Calculated properties

| Formula | Symmetry | Case | Functional | Result | lab value |
|---|---|---|---|---|---|
| orthorhombic ReP3 | Pnma | - | DFT-PBE | a-axis length 15.45 angstrom; unit-cell edge length b 3.147 angstrom; lattice constant c 5.163 angstrom; calculated density 7.386 g/cc; ⟨d_NN⟩ 2.263 angstrom; shortest nearest-neighbor distance 2.220 angstrom | ReP3 (phase not stated): density = 7.3 g/cm³ (pycnometer) |
| orthorhombic caesium lead bromide | - | - | DFT-PBEsol | a-axis length 9.690 angstrom; unit-cell edge length b 4.545 angstrom; lattice constant c 16.67 angstrom; calculated density 5.245 g/cc; ⟨d_NN⟩ 3.085 angstrom; mean nearest-neighbour distance of Br 2.979 angstrom | a = 5.874 Å (perovskite, on the paper's own axes), density = 4.86 g/cm³ (orthorhombic) |
| monoclinic ordered Ge0.2Si0.8 | Cm | Bi replacing Ge, 1 in 6 | DFT-PBEsol | a-axis length 6.770 angstrom; unit-cell edge length b 19.42 angstrom; lattice constant c 3.898 angstrom; ⟨d_NN⟩ (dopant site, 4-fold coordination) 2.660 angstrom; per-atom volume change ΔV/V_0 1.891 % | - |
| cubic Ru3Ta | Pm-3m | Au replacing Ru, 1 in 24 | DFT-PBE | a-axis length 3.904 angstrom; ⟨d_NN⟩ (dopant site, 12-fold coordination) 2.800 angstrom; per-atom volume change ΔV/V_0 0.567 % | - |
| CoNiB2 | Amm2 | - | DFT-PBEsol | a-axis length 2.977 angstrom; unit-cell edge length b 2.869 angstrom; lattice constant c 7.217 angstrom | - |
| ZnGeCl6 | - | sheet | DFT-PBE | a-axis length 6.194 angstrom; ⟨d_NN⟩ 2.354 angstrom; height difference Δz between the highest and lowest atoms 2.723 angstrom; mean Ge–neighbor distance (6 nearest neighbors) 2.336 angstrom | - |
| trigonal Mo2WNbS8 | P3m1 | - | PBE+D3(BJ) | a-axis length 3.186 angstrom; lattice constant c 24.02 angstrom | - |
| B4 magnesium monosulfide | - | under +1.6% of biaxial strain in the (0001) plane | DFT-PBEsol | a-axis length 4.090 angstrom; lattice constant c 6.291 angstrom | - |